r²SCAN predicts that heavily doped ZnSe (F-43m) with 3.12% substitution of Zn by Cu ([Cu] = 6.9×10²⁰ cm⁻³) (periodic dopant array, charge state q = 0, cell fixed to the undoped r2SCAN lattice, local symmetry -43m) (remark: not checked against measurements) has a mean nearest-neighbor distance of Cu of 2.416 Å, a displacement of Cu from the lattice site of 0.00 Å, a magnetic moment per dopant of 0.83 μB and a mean nearest-neighbor distance of the replaced atom in the undoped host of 2.454 Å.